First-principles data

Compound, System, Method, Remark, Result
amorphous SiO2 surface with an OH density of 4.1 nm⁻², "reaction [C5H7O2]* + MoF6 → F* + [C5H7O2]MoF5* at a full inhibitor layer of acetylacetone (enol) (bound by Hacac → C5H7O2* + H*; 0.7 per nm²), in-plane cell area 1.45 nm², pressure of the gas 10 Pa", transition-state theory on rev-vdW-DF2//r²SCAN+rVV10, "not checked against measurements; a product has no bond to the surface, and might desorb; an unconfirmed saddle; one patch of a glass that a learned potential made; other bonds change too; the product can fall back, so it assumes a further step that takes 1 s; the slab has a lower form; with estimated vibrations", "log10 of the net rate per site in s⁻¹, ignoring competing reactions (250 °C) -5.3; log10 of the net rate per site in s⁻¹, ignoring competing reactions (400 °C) -6.8; log10 of the net rate per site in s⁻¹, ignoring competing reactions (550 °C) -7.8"
(0001) surface of β-Si3N4 with 6.0 OH and 6.0 NH groups per square nanometre, "reaction O-H* + MoCp2H2 → O-MoH2(C5H5)* + CpH (MoCp2H2 = bis(cyclopentadienyl)dihydridomolybdenum), in-plane cell area 1.50 nm², pressure of the gas 10 Pa", transition-state theory on r²SCAN+rVV10, this method missed its lab check on sticking probabilities; the slab has a lower form, "log10 of the net rate per site in s⁻¹, ignoring competing reactions (150 °C) -11.0; log10 of the net rate per site in s⁻¹, ignoring competing reactions (250 °C) -9.2; log10 of the net rate per site in s⁻¹, ignoring competing reactions (350 °C) -7.9; log10 of the net rate per site in s⁻¹, ignoring competing reactions (450 °C) -6.9"
bare W(110), "reaction Mo(CO)6 → Mo(CO)5* + CO* at a full inhibitor layer of bis(dimethylamino)dimethylsilane (bound by SiMe2(NMe2)2 → SiC4H12N* + C2H6N*; 1.3 per nm²), less one molecule per cell,, 1.48 nm² cell, gas at 10 Pa", transition-state theory on rev-vdW-DF2//r²SCAN+rVV10, not checked against measurements; an unconfirmed saddle; with estimated vibrations, "log10 of the net rate per site in s⁻¹, ignoring competing reactions (150 °C) 4.2; log10 of the net rate per site in s⁻¹, ignoring competing reactions (250 °C) 4.0; log10 of the net rate per site in s⁻¹, ignoring competing reactions (350 °C) 3.6"
Cu(111) (clean surface), "reaction HfCp(NMe2)3 → C11H22HfN3* + H* (by C-H scission; HfCp(NMe2)3 = (cyclopentadienyl)tris(dimethylamido)hafnium) at a full inhibitor layer of acetylacetone (enol) (bound by Hacac → C5H7O2* + ½ H2; 2.7 per nm²), in-plane cell area 1.48 nm², pressure of the gas 10 Pa", transition-state theory on rev-vdW-DF2//r²SCAN+rVV10, "not checked against measurements; a product has no bond to the surface, and might desorb; assumes that the H is carried off; the inhibitors move aside, over an unknown barrier; with estimated vibrations", "log10 of the net rate per site in s⁻¹, ignoring competing reactions (150 °C) -11.1; log10 of the net rate per site in s⁻¹, ignoring competing reactions (250 °C) -9.5; log10 of the net rate per site in s⁻¹, ignoring competing reactions (350 °C) -8.3"
clean TiN(100) surface, "reaction GaMe3 → C3H8Ga* + H* (by C-H scission, on the surface's metal atoms; GaMe3 = trimethylgallium), in-plane cell area 1.16 nm², pressure of the gas 10 Pa", transition-state theory on rev-vdW-DF2//r²SCAN+rVV10, this method missed its lab check on sticking probabilities; assumes that the H is carried off, "log10 of the net rate per site in s⁻¹, ignoring competing reactions (150 °C) -8.6; log10 of the net rate per site in s⁻¹, ignoring competing reactions (250 °C) -7.3; log10 of the net rate per site in s⁻¹, ignoring competing reactions (350 °C) -6.5; log10 of the net rate per site in s⁻¹, ignoring competing reactions (450 °C) -5.8"
bare Ru(0001), "reaction HfCp(NMe2)3 → C11H22HfN3* + H* (by C-H scission; HfCp(NMe2)3 = (cyclopentadienyl)tris(dimethylamido)hafnium) at a full inhibitor layer of hexanethiol (bound by HexSH → C6H13S* + ½ H2; 5.7 per nm²), 1.57 nm² cell, gas at 10 Pa", transition-state theory on rev-vdW-DF2//r²SCAN+rVV10, "not checked against measurements; from a constrained structure, not a true saddle; the final products' energy is unknown; the inhibitors move aside, over an unknown barrier; with estimated vibrations", "log10 of the net rate per site in s⁻¹, ignoring competing reactions (150 °C) -97.7; log10 of the net rate per site in s⁻¹, ignoring competing reactions (250 °C) -80.4; log10 of the net rate per site in s⁻¹, ignoring competing reactions (350 °C) -68.6"
Si(100)-(2×1) with H-Si-Si-H surface dimers (one H per dimer atom), "reaction GeCl4 → GeCl3* + Cl*, in-plane cell area 1.18 nm², pressure of the gas 10 Pa", transition-state theory on r²SCAN+rVV10, this method missed its lab check on sticking probabilities; with estimated vibrations, "log10 of the net rate per site in s⁻¹, ignoring competing reactions (150 °C) -24.4; log10 of the net rate per site in s⁻¹, ignoring competing reactions (250 °C) -19.6; log10 of the net rate per site in s⁻¹, ignoring competing reactions (350 °C) -16.4; log10 of the net rate per site in s⁻¹, ignoring competing reactions (450 °C) -14.0"
amorphous Al2O3 surface with an OH density of 7.2 nm⁻², "reaction MoCl5 → MoCl4* + Cl* at a full inhibitor layer of 1-octanethiol (bound by OctSH + OH* → C8H17S* + H2O; 4.5 per nm²), in-plane cell area 1.11 nm², pressure of the gas 10 Pa", transition-state theory on HSE06-D3(BJ)//r²SCAN+rVV10, "not checked against measurements; from a constrained structure, not a true saddle; its electronic state is in doubt; one patch of a glass that a learned potential made; the final products' energy is unknown; the slab has a lower form; with estimated vibrations", "log10 of the net rate per site in s⁻¹, ignoring competing reactions (250 °C) -22.5; log10 of the net rate per site in s⁻¹, ignoring competing reactions (400 °C) -18.1; log10 of the net rate per site in s⁻¹, ignoring competing reactions (550 °C) -15.2"